Calculations on the etch step (*Ge)2(*SiH)GeH + HF(g) → (*Ge)2GeHF + *SiH2 (HF breaking the Ge-Si dimer bond) on (100)-(2×1) Si<sub>0.5</sub>Ge<sub>0.5</sub> with one H on each dimer atom (A = 1.22 nm² per surface cell) with r2SCAN+rVV10 (remark: one random arrangement of the alloy) yield a length of the new Ge-F bond in the product of 1.76 Å and a length of the new Si-H bond in the product of 1.48 Å.